DFT results

formula	space group	system	functional	remark	result
additional rhodium atom in the amorphous SnO2 matrix	-	charge: +3, configurational average over supercells	r²SCAN	a learned potential made the glass	Bader charge of Rh (at the transition state of migration) 1.19 e; net spin moment (at the transition state of migration) 1 μB; distance from Rh to its nearest atom (at the transition state of migration) 1.91 Å; strain energy of the glass (at the transition state of migration) 5.46 eV
AlIr	Pm-3m	vacancy-mediated migration of Rh, substitutional on the Al site, paired with V_Al	r²SCAN	-	Bader charge of Rh (at the transition state) -1.96 e; magnetic moment of Rh (at the transition state) 0 μB; relaxation volume (at the transition state) 2.9 Å³; shortest Rh-Al distance (at the transition state) 2.29 Å; shortest Rh-Ir distance (at the transition state) 2.60 Å